Calculated properties

r²SCAN run on NpAcO4 (space group C2/c) finished: local magnetic moment on Np = 1.78 μB
r2SCAN+rVV10 run on copper aluminum ditelluride (CuAlTe2) (space group Pm) finished: elastic modulus c46 = -1.0 GPa